r2SCAN gives NbAl3 in I4/mmm (D022 structure, in biaxial tension in (110), equal strains in the plane, free along its normal) (remark: not checked against measurements; in r2SCAN an instability sets in before the peak) a biaxial σ_ideal (true stress, first peak) of 25.1 GPa, a nominal equibiaxial strain at the stress maximum of 18 % and a σ_ideal/M_biaxial of 0.071.
HSE06 on r2SCAN geometries predicts that Cd1 Te1 in F-43m, No. 216 (isotropic in-plane tensile strain, (110) orientation, out-of-plane lattice spacing optimized) (remark: not checked against measurements; in r2SCAN an instability sets in before the peak) has an ideal biaxial strength estimated at the r2SCAN peak strain of 6.20 GPa.
RPBE predicts that N1 Zr1 in Fm-3m, No. 225 (isotropic in-plane tensile strain, (100) orientation, out-of-plane lattice spacing optimized) (remark: not checked against measurements; in r2SCAN an instability sets in before the peak) has a biaxial σ_ideal (true stress, first peak) of 30.3 GPa and a nominal equibiaxial strain at the stress maximum of 14 %.